{"formula": "MgInI4", "sg": "P222", "xc": "r2SCAN+rVV10", "ρ_calc [g/cc]": 4.17, "E_coh [eV atom⁻¹]": 2.55}
{"formula": "Ce2UO5", "sg": "R-3m", "xc": "r2SCAN+U", "ΔEf [eV atom⁻¹]": -3.73}
{"formula": "V2SiS4", "sg": "Pmna", "xc": "r2SCAN", "maximum atomic magnetic moment μ_max [μB]": 1.86, "saturation magnetisation μ_0M_s [T]": 0.00, "energy of the lowest non-ferromagnetic order relative to the ferromagnetic state [meV per magnetic atom]": -293}
{"formula": "Zn3Ni4O8", "sg": "R-3m", "xc": "r2SCAN+U", "maximum atomic magnetic moment μ_max [μB]": 1.69, "saturation magnetisation μ_0M_s [T]": 0.00, "energy of the lowest non-ferromagnetic order relative to the ferromagnetic state [meV per magnetic atom]": -8}
{"formula": "La2AgAl2Si", "sg": "C2/m", "xc": "r2SCAN", "volume [Å3/atom]": 21.7}
{"formula": "Dy4MoAl7", "sg": "F-43m", "xc": "r2SCAN", "ΔEf [eV atom⁻¹]": -0.48}
{"formula": "TiSe2S", "sg": "P21/m", "xc": "r2SCAN+rVV10", "volume [Å3/atom]": 20.6}
{"formula": "CsAsF4", "sg": "P21", "xc": "r2SCAN", "ρ_calc [g/cc]": 3.90, "energy above the convex hull of competing phases [meV atom⁻¹]": 8}
{"formula": "Rb3Cl2", "sg": "R-3m", "xc": "PBEsol, harmonic", "lowest non-acoustic phonon frequency at Γ using the PBEsol functional (negative values denote imaginary modes) [cm⁻¹]": 32, "PBEsol wavenumber of the highest mode at q = 0 with no LO-TO correction [cm⁻¹]": 143, "lowest phonon frequency at cell-doubling q-points (PBEsol, negative if imaginary) [cm⁻¹]": 7, "PBEsol minimum phonon frequency ω_min (negative if imaginary, otherwise set to 0) [cm⁻¹]": 0, "maximum phonon frequency (PBEsol) [cm⁻¹]": 143, "mean vibrational frequency calculated with the PBEsol functional [cm⁻¹]": 76}
{"formula": "ThNi3Pt2", "sg": "P6/mmm", "xc": "r2SCAN", "ΔEf [eV atom⁻¹]": -0.67}
{"formula": "BiCrTeO6", "sg": "P312", "xc": "r2SCAN", "calculated E_gap [eV]": 2.02}
{"formula": "Ho3Ta2B10", "sg": "P6/mmm", "xc": "PBE", "ΔEf [eV atom⁻¹]": -0.73}